Simulation summary

[r2SCAN] Ti2PBr in P-6m2, S substituting for Br, 25% S (remark: doubtful: the average over energy may be far from the value at the Fermi level itself, and can even change the other way): DOS near EF (about ±0.4 eV) = 0.381 states/eV per atom
[PBE+rVV10L] trigonal Al₂Cu in P3̄m1, biaxial ε∥ = +2% in (0001) ∥ {111}_cubic: DOS near EF (about ±0.4 eV) = 0.300 states/eV per atom
[r2SCAN] Pb2Ge2S3Te3 in Cm: DOS near EF (about ±0.4 eV) = 0.379 states/eV per atom
[PBEsol] monoclinic WMo₃Pt₂Ag₂ in Pm, Mg_Ag defect (next to 2 Ag, 6 Mo and 4 Pt), 25% Mg doping: DOS near EF (about ±0.4 eV) = 0.796 states/eV per atom
[PBE] trigonal TaNbCo₄ in P3̄m1, Zr_Ta defect, 16.7% Zr doping: DOS near EF (about ±0.4 eV) = 1.464 states/eV per atom, spin polarization ratio near the Fermi energy = -10.19 %, net magnetic moment of the simulation cell (spin only) = 12.55 Bohr magnetons, largest on-site spin moment = 0.878 Bohr magnetons
[r2SCAN] ZrTi3Nb2N6 in P4/mmm: DOS near EF (about ±0.4 eV) = 0.430 states/eV per atom
[PW91] rhombohedral TiZrN₂ in R3̄m, neutral V_Ti defect, cell size N_atoms = 28: DOS near EF (about ±0.4 eV) = 0.294 states/eV per atom
[LDA] tetragonal Ti₂HfCN₂ in I4/mmm: DOS near EF (about ±0.4 eV) = 0.357 states/eV per atom
[LDA] trigonal AgCuAl₃ in P3m1, neutral V_Al defect (12-fold site), cell size N_atoms = 30: DOS near EF (about ±0.4 eV) = 0.294 states/eV per atom
[PBE+D3(BJ)] trigonal Zr₂S₃Te in P3m1, neutral V_Te defect, cell size N_atoms = 24 (remark: doubtful): DOS near EF (about ±0.4 eV) = 0.376 states/eV per atom
[r2SCAN+rVV10] Zn4ZrSb2As2 in P4/mmm, Hf substituting for Zr, 1 in 4: DOS near EF (about ±0.4 eV) = 0.256 states/eV per atom
[PBE+D3(BJ)] hexagonal WTaS₂Se₂ in P6̄m2, neutral S_W defect, cell size N_atoms = 24: DOS near EF (about ±0.4 eV) = 0.472 states/eV per atom
[LDA] tetragonal HfZrTiN₃ in I4mm: DOS near EF (about ±0.4 eV) = 0.362 states/eV per atom
[LDA] SrPt3O4 in Pm-3n: DOS near EF (about ±0.4 eV) = 0.228 states/eV per atom
[LDA] cubic Ag₃Ir in Pm3̄m: DOS near EF (about ±0.4 eV) = 0.747 states/eV per atom
[PBE] ZrTe2, sheet: DOS near EF (about ±0.4 eV) = 0.307 states/eV per atom
[PBE] tetragonal LuN in I4/mmm, Hf_Lu defect, doped with 25% hafnium and biaxially strained by -0.8% in the (001) plane (remark: doubtful): DOS near EF (about ±0.4 eV) = 0.141 states/eV per atom
[r2SCAN+rVV10] hexagonal Ba₅Al₅Pb in P6̄m2: DOS near EF (about ±0.4 eV) = 0.394 states/eV per atom
[PBE] TaNb3C3 in R3m, Mo substituting for Nb (site 2 of 3), under +1.5% of biaxial strain in the (0001) plane (on the ordered crystal's own axes), 1 in 12: DOS near EF (about ±0.4 eV) = 0.384 states/eV per atom
[r2SCAN] orthorhombic Ti₃NbC₂ in Imm2, neutral V_Nb defect, cell size N_atoms = 24: DOS near EF (about ±0.4 eV) = 0.593 states/eV per atom
[r2SCAN+rVV10] hexagonal NbMoS₂Se₂ in P6̄m2, Sb_Nb defect, site fraction 1/4 (remark: doubtful): DOS near EF (about ±0.4 eV) = 0.249 states/eV per atom
[PBEsol] trigonal BiNb₂SbS₄ in P3̄m1 (remark: doubtful): DOS near EF (about ±0.4 eV) = 0.271 states/eV per atom
[PBEsol] Si2CGe in P63mc, Ga substituting for Si (3-fold site), 25% Ga: DOS near EF (about ±0.4 eV) = 0.161 states/eV per atom
[r2SCAN] hexagonal ThRu₃B₂ in P6/mmm, neutral V_Th defect, cell size N_atoms = 36: DOS near EF (about ±0.4 eV) = 0.626 states/eV per atom
[optB88-vdW] trigonal NbWS₃Se in P3m1, neutral V_S defect (site 3 of 3), cell size N_atoms = 24 (remark: doubtful): DOS near EF (about ±0.4 eV) = 0.435 states/eV per atom
[rVV10] monoclinic ZrMoTe₄ in P2₁/m, neutral V_Zr defect, cell size N_atoms = 24: DOS near EF (about ±0.4 eV) = 0.573 states/eV per atom
[PBEsol] tetragonal LiCu in P4/mmm: DOS near EF (about ±0.4 eV) = 0.324 states/eV per atom, orientationally averaged unscreened plasma frequency = 7.773 eV, ab-plane unscreened plasma frequency = 8.068 eV, intraband plasma frequency ωp (E ∥ c) = 7.147 eV, orientationally averaged ρλ figure of merit = 8.063 10⁻¹⁶ Ω m², in-plane ρλ product = 7.758 10⁻¹⁶ Ω m²
[PBE+D3(BJ)] trigonal Hf₂SnTe₆ in P3̄m1, In_Sn defect, site fraction 1/4: DOS near EF (about ±0.4 eV) = 0.357 states/eV per atom
[LDA] orthorhombic NiGe in Pnma, (010) surface plane, thickness t = 5.2 Å: DOS near EF (about ±0.4 eV) = 0.518 states/eV per atom
[r2SCAN] cubic PtAsCu₆ in Fm3̄m, Hg_Pt defect, site fraction 1/4: DOS near EF (about ±0.4 eV) = 0.351 states/eV per atom
[PBE] rutile WO₂ in P4₂/mnm (remark: doubtful): DOS near EF (about ±0.4 eV) = 0.308 states/eV per atom
[SCAN] hexagonal PdNi in P6̄m2, neutral V_Pd defect, cell size N_atoms = 36: DOS near EF (about ±0.4 eV) = 0.689 states/eV per atom, spin polarization ratio near the Fermi energy = -55.14 %, net magnetic moment of the simulation cell (spin only) = 22.95 Bohr magnetons, largest on-site spin moment = 1.122 Bohr magnetons